Hf2MoZn in P4/mmm | DFT (r2SCAN) | (ρλ)_max (worst transport axis): 14.1 ×10⁻¹⁶ Ω m²
La2MnIr2 in Immm | DFT (r2SCAN) | 5d-projected electron count per La site in the occupied bands: 2.3 | occupied La 5d band center relative to the Fermi level: -2.56 eV | 4f-projected electron count per La site in the occupied bands: 0.2 | occupied La 4f band center relative to the Fermi level: -2.04 eV | 3d-projected electron count per Mn site in the occupied bands: 5.5 | occupied Mn 3d band center relative to the Fermi level: -3.08 eV